thiospinel zinc thiochromite, -0.5% uniaxial strain along [001] / r²SCAN / maximum site-projected spin moment: 2.766 μ_B
EuIn2Si2 [P4mm], +2.4% uniaxial strain along [001] / GGA-PBEsol / maximum site-projected spin moment: 6.577 μ_B / strain energy E_s: 2.233 meV per atom / stress along the uniaxial loading direction (positive for tension): 1.258 GPa
CrLi2F6 [P42/mnm], +0.5% uniaxial strain along [001] / GGA-PBEsol / maximum site-projected spin moment: 1.918 μ_B / strain energy E_s: -0.026 meV per atom / stress along the uniaxial loading direction (positive for tension): 0.464 GPa
VNi3Li3O8 [R-3m] / PBE+U / maximum site-projected spin moment: 1.570 μ_B
MnCdS2 [P3m1], on the lattice of CdZnS2 / GGA-PBEsol / maximum site-projected spin moment: 4.252 μ_B
VBi2MnO6 [C2/c] / r²SCAN / maximum site-projected spin moment: 3.870 μ_B
CdMnCl4, sheet, +1.2% biaxial strain in its plane / GGA-PBEsol / maximum site-projected spin moment: 4.331 μ_B / strain energy E_s: 0.915 meV per atom / mean in-plane 2D stress (positive = tensile): 0.509 N/m
Nb4VSe8 [P63/mmc], at 8 GPa / HSE06 / maximum site-projected spin moment: 1.788 μ_B